First-principles data

| crystal | symmetry | system | functional | remark | result |
|---|---|---|---|---|---|
| dissociative (e,2e) reaction of gas-phase GaHFCl leading to neutral GaHF and the Cl⁺ ion | - | - | r2SCAN-D4//ωB97X-D3(BJ) | not checked against measurements | thermochemical threshold energy at 0 K 17.32 eV |
| short-circuited Ti(0001)/ZrO2(111)/Ti(0001) capacitor with a polar Pca2_1 film | - | 6 cation planes thick, hcp Ti strained to fit the film, single domain, polarization counted from cubic fluorite, planes counted from the interface that the polarization points away from | r2SCAN+rVV10 | not checked against measurements; the electrode is strained by up to 7.4%; an electrode reconstructed; an interface reacted | mean cation Bader charge in cation plane 1 2.40 e; mean cation Bader charge in cation plane 2 2.67 e; mean cation Bader charge in cation plane 3 2.68 e; mean cation Bader charge in cation plane 4 2.68 e; mean cation Bader charge in cation plane 5 2.67 e; mean cation Bader charge in cation plane 6 2.05 e |
| H atom loss from gaseous RuHCl to form RuCl | - | - | PBE0-D3(BJ)//ωB97X-D3(BJ) | not checked against measurements; a ground state's spin is unsure | bond dissociation energy at 0 K 2.36 eV |
| 4H-SiC | - | La_Si, Wyckoff 2a site, 4-fold coordinated by C, mean neighbour distance 1.88 Å | HSE06 | less sure for a partly filled d or f shell; the host's gap may be too narrow; not checked against measurements | transition level above valence band (+1/0) 0.58 eV; transition level below conduction band (+1/0) 2.56 eV; transition level above valence band (0/-1) 1.07 eV; transition level below conduction band (0/-1) 2.07 eV |
| Si-terminated HfSi(210) (lattice constants b < c < a) with adsorbed CCHC | - | - | optB88-vdW//rev-vdW-DF2 | the same calculation in rev-vdW-DF2 missed its lab check | formation energy (against CH4(g) and H2(g)) 4.06 eV |
| GaN | - | nearest-neighbor F_i–V_Ga pair, charge -1, spin 1/2, about C1 symmetry, nucleus: Ga with 4 N at 1.92 to 1.96 Å, 1.92 Å from the atom with the most spin | r2SCAN on HSE06 geometries | the isotropic part lacks core polarization; in a test radical the isotropic part was over 25% off the all-electron value | isotropic ⁶⁹Ga hyperfine coupling a -103 MHz; axial ⁶⁹Ga hyperfine coupling b (A∥ = a + 2b) 1.33 MHz |
| a-Al2O3 (7.2 OH/nm²) | - | reaction MoCl5 → MoCl5* (between the inhibitors) at a full inhibitor layer of bis(dimethylamino)dimethylsilane (bound by SiMe2(NMe2)2 + H* → SiC4H12N* + C2H7N; 1.8 per nm²), 1.11 nm² of surface per supercell | HSE06-D3(BJ)//r2SCAN+rVV10 | not checked against measurements; its electronic state is in doubt; one patch of a glass that a learned potential made; the slab has a lower form; the top may be a constrained point on the way into the layer | transition-state energy (relative to the separated reactants) -0.52 eV; activation barrier (from the adsorbed state) 0.14 eV |
| reaction Ti(N(CH3)2)2N* → Ti(N(CH3)2)2* + N* on N/Ti-terminated TiN(100) | - | - | harmonic transition-state theory on r2SCAN+rVV10//rev-vdW-DF2 | the same calculation in rev-vdW-DF2 missed its lab check on barriers; the program warned about an electronic state | log10 of the forward rate constant in s⁻¹ (200 °C) -21.6; log10 of the forward rate constant in s⁻¹ (300 °C) -15.5; log10 of the forward rate constant in s⁻¹ (400 °C) -11.2; log10 of the backward rate constant in s⁻¹ (300 °C, per site at unit coverages) 10.5 |
| Mo(C6H6)2* → Mo(C6H6)* + C6H6* on Si-terminated tetragonal MoSi2(112) | - | - | rev-vdW-DF2 | this method missed its lab check; the path may rise further; only an estimate, as no saddle converged | activation barrier from the adsorbed reactant 2.11 eV; energy of the transition state relative to the gas-phase reactant 1.04 eV |
| CH2CCHC on Co/Si-terminated CoSi2(110) | - | - | r2SCAN+rVV10//rev-vdW-DF2 | the same calculation in rev-vdW-DF2 missed its lab check | formation energy (against CH4(g) and H2(g)) 5.11 eV |
| Sigma 25 (430)[001] symmetric tilt CSL boundary in W (BCC) | - | - | r2SCAN | not checked against measurements | work of separation to the crystal's plain, relaxed faces 5.42 J/m²; work of cleaving the perfect crystal on the boundary's planes 7.60 J/m² |
| polar orthorhombic (Pca21) ZrO2 with Ti on 12.5% of the cation sites | - | (111) film at -2% biaxial strain, one quasi-random Zr28Ti4O64 cell, single domain, axis 1 the long one and 3 along the polarization as counted from fluorite | LDA | not checked against measurements | elastic constant C11 435 GPa; elastic constant C22 398 GPa; elastic constant C33 358 GPa; elastic constant C23 133 GPa; elastic constant C13 139 GPa; elastic constant C12 188 GPa |
| β-Si3N4(0001) with 6.0 NH2 and 6.0 NH per nm² | - | band of the symmetric N-H stretch of weakly hydrogen-bonded NH2 bonded to Si (one mode per cell) at the reacting site after the step N-H* + SiMe2(NMe2)2 → N-SiMe(NMe2)2* + CH4, 1.5 nm² cell | rev-vdW-DF2 | not checked against measurements; the product may have lower forms | infrared intensity (per cell, field normal to the surface) 24 km/mol |
| the reaction TaBr2* + H* → TaBr* + HBr* on Al-terminated Al3Ta(110) | - | - | harmonic transition-state theory on RPBE//rev-vdW-DF2 | - | log10 of the forward rate constant in s⁻¹ (200 °C, per site at unit coverages) -4.1; log10 of the forward rate constant in s⁻¹ (300 °C, per site at unit coverages) -1.0; log10 of the forward rate constant in s⁻¹ (400 °C, per site at unit coverages) 1.2; log10 of the backward rate constant in s⁻¹ (300 °C, per site at unit coverages) 11.5 |
| 2H-WSe2 | P63/mmc | N on Se's site next to Ta on W's site, 2H polytype, at the measured lattice, charge -1, Cs symmetry, atom: the defect's N, with 2 W and 1 Ta as neighbours | r2SCAN | - | single-atom (Einstein) wavenumber (stiffest axis, with all other atoms held) 590 cm-1; single-atom (Einstein) wavenumber (middle axis, with all other atoms held) 573 cm-1; single-atom (Einstein) wavenumber (softest axis, with all other atoms held) 544 cm-1 |
| Cu at the Σ19 (116)[1-10] symmetric tilt grain boundary in bcc Mo | - | substituting for Mo, 1.63 solute atoms per nm² | r2SCAN | - | shortest Cu-Mo distance 2.53 Å; Bader charge of the Cu solute -0.66 e; expansion normal to the boundary, relative to the clean one -0.16 Å |